DFT results

1. S diffusion in bulk Cu: r2SCAN (remark: this method missed its lab check) relative energy of substitutional S, referenced to the most stable S state there 0.00 eV, relative energy of the substitutional S–vacancy pair on Cu sites, referenced to the most stable S state there 0.73 eV